According to r²SCAN, the 13 O atoms (those within 4 Å of the defect) at an O vacancy (charge +2; the missing O was bonded to 1 In and 2 Ga; nearest metals Ga at 1.9 Å, Ga at 2.2 Å, In at 2.3 Å, Zn at 2.8 Å and Zn at 2.9 Å) in InGaZnO4 (amorphous) (remark: not checked against measurements; a learned potential made the glass; without the cell's charged background, about 0.2 eV higher per unit of positive charge) has an initial-state contribution to the mean oxygen 1s binding-energy shift from the same atoms in the absence of the defect of 0.19 eV.